Calculated properties

With r2SCAN+rVV10, we obtain for SiMe4 adsorbed on dried amorphous SiO2, with strained, exposed Si and 1.4 free OH per nm² (coverage 0.69 per nm², intact) (remark: this method missed its lab check; one small patch, and a learned potential made the glass; the surface is metastable, as it has a lower form) an adsorption energy (negative if bound) of -0.47 eV.